DFT results

## CrSnO2 [P63/mmc]
DFT (r2SCAN) results
unit-cell parameter a: 3.058 Å
unit-cell edge length c: 13.09 Å